According to DD-r²SCANH, ordered Cd<sub>0.4</sub>Zn<sub>0.6</sub>S<sub>0.4</sub>Te<sub>0.6</sub> (R3m, #160) has a calculated smallest direct gap of 1.237 eV.